interstitial hydrogen in amorphous indium gallium zinc oxide (In:Ga:Zn = 1:2:1), 171-atom sample no. 5, Fermi level at the conduction band minimum, against ½H2 | HSE06 (remark: a learned potential made the glass; the activation energy is too high, to judge by measurements; the highest saddle's energy is only estimated) | lowest formation energy plus long-range migration barrier (charge +1) 0.55 eV
amorphous SiO2 with 4.1 OH per nm², reaction O-H* + WF6 → O-WF5* + HF at a full inhibitor layer of (dimethylamino)trimethylsilane (bound by SiMe3(NMe2) + H* → SiC3H9* + C2H7N; 2.8 per nm²), less one molecule per cell,, 1.45 nm² cell | rev-vdW-DF2//r2SCAN+rVV10 (remark: not checked against measurements; one patch of a glass that a learned potential made; the slab has a lower form) | transition-state energy (relative to the separated reactants) 0.80 eV | activation barrier (from the adsorbed state) 1.11 eV | shift of the transition-state energy by the inhibitor (inhibited less uninhibited surface, each at its best site) 0.60 eV | reaction energy (from the separated reactants to the adsorbed products) 0.30 eV | reaction energy (from the separated reactants to the separated products) 0.25 eV
MgCp2 adsorbed on TiN(111), with a full layer of O in the places of the next N, coverage 1.08 per nm², intact | r2SCAN+rVV10 (remark: not checked against measurements; an idealized termination) | adsorption energy (negative if bound) -0.55 eV
Ca and Ge co-doped wurtzite GaN (8.33% and 8.33% of cation sites, respectively), stress-free, one quasi-random Ga40Ca4Ge4N48 cell, uniform polarization reversal through the layered hexagonal structure | HSE06 on r2SCAN+rVV10 geometries | calculated band gap (at the transition state) 2.3 eV
gas-phase reaction MgCl(NCO) → MgCl + NCO | PBE0-D3(BJ) | Mg-N distance to the leaving ligand in the reactant 1.861 Å | total Wiberg-Mayer bond order to the leaving ligand 0.29 | relaxed force constant of the bond that breaks 290 N/m | Bader charge on the leaving ligand in the reactant -0.88 e | electronic dissociation energy to unrelaxed fragments 453 kJ/mol
elemental silver (Ag) [#225], V_Ag at an edge dislocation with Burgers vector 1/2⟨110⟩, Burgers vector 1/2⟨110⟩, line along ⟨112⟩, glide plane (111), one defect per 9.9 Å of line | RPBE on PBEsol geometries (remark: the same calculation in r2SCAN missed its lab check) | binding energy to the dislocation (positive if they attract) 0.17 eV
XeF₂ adsorbed on a clean amorphous InGaZnO₄ surface, coverage 0.86 per nm², intact | r2SCAN+rVV10 (remark: not checked against measurements; one small patch, and a learned potential made the glass; at best metastable, as a reacted form is lower in r2SCAN+rVV10) | adsorption energy (negative if bound) -1.09 eV
CrB-type scandium monosilicide [#63], (010) top surface, current along [001], single crystal with fully diffuse surfaces | r2SCAN + a Boltzmann size-effect model (remark: not checked against measurements; its bulk resistivity comes from a calculation that missed its lab check) | thin-film resistivity at 295 K (5 nm thick) 13.2 μΩ cm | thin-film resistivity at 295 K (10 nm thick) 11.0 μΩ cm | thin-film resistivity at 295 K (20 nm thick) 9.82 μΩ cm
MoO₂Cl₂ on clean CoSi₂(111) with a Si-Co-Si trilayer termination, coverage 0.91 per nm², intact | r2SCAN+rVV10 (remark: partly dissociated, with a bond stretched by over 18%) | largest change in Mo-O bond length on adsorption 0.369 Å
antipolar Pbca phase of Hf₀.₅Zr₀.₅O₂ with 3.12% Ti substitution on the cation sublattice, stress-free, one quasi-random Zr16Hf15TiO64 cell | PBEsol (remark: not checked against measurements) | calculated band gap (counting any defect levels) 3.1 eV
amorphous Al₂O₃ surface bearing 7.2 OH groups per nm², reaction EtSH → SEt* + H* (by S-H scission; EtSH = ethanethiol), 1.11 nm² cell | ωB97M-V//r2SCAN+rVV10 (remark: r2SCAN+rVV10 missed its lab check on barriers; one patch of a glass that a learned potential made; the slab has a lower form) | activation barrier (from the adsorbed state) 0.80 eV | transition-state energy (relative to the separated reactants) -0.06 eV
isolated neutral Cs–Au atom pair, lowest electronic state found, classical scattering by the repulsive part of the potential, by centre-of-mass energy | scalar-relativistic PBE0 (remark: not checked against measurements) | momentum-transfer cross section (at 100 eV) 5.89 Å² | momentum-transfer cross section (at 300 eV) 3.92 Å² | momentum-transfer cross section (at 1000 eV) 2.30 Å² | momentum-transfer cross section (at 3000 eV) 1.29 Å²
net reaction Ru(PF₃)₅(gas) + 5 (CH₃)₂NNH₂(gas) → Ru(solid) + 10 HCN(gas) + 5 PH₃(gas) + 15 HF(gas) | rev-vdW-DF2 (remark: this method missed its lab check, putting depositions too far uphill) | electronic reaction energy 24.45 eV | reaction free energy with each gas at 1 bar (200 °C) 4.02 eV | reaction free energy with each gas at 1 bar (300 °C) 0.36 eV | reaction free energy with each gas at 1 bar (400 °C) -3.30 eV
reaction of adsorbed NH₃ with adsorbed Cl to give adsorbed NH₂ and adsorbed HCl on Mo(110) pre-covered with 8.9 Cl atoms per nm², 1.12 nm² cell | RPBE//rev-vdW-DF2 (remark: the barrier may be too high, as the path starts above the reactants' lowest state; the layer rearranges into a higher form than its reference, and a lower one may exist) | reverse activation barrier from the separately adsorbed products 0.84 eV
clean W(110), reaction SiMe3Cl → SiC3H9* + Cl* (SiMe3Cl = chlorotrimethylsilane), 1.13 nm² cell | optB88-vdW//r2SCAN+rVV10 (remark: not checked against measurements) | reaction energy (from the separated reactants to the adsorbed products, with the surface annealed) -1.98 eV
bare Cu(111), tricarbonyl(trimethylenemethane)ruthenium adsorbed on a full inhibitor layer of ethanethiol (bound by EtSH → C2H5S* + ½ H2; 6.1 per nm²), less one molecule per cell,, 1.48 nm² cell | r2SCAN+rVV10 (remark: not checked against measurements) | molecular adsorption energy (negative if bound) -0.52 eV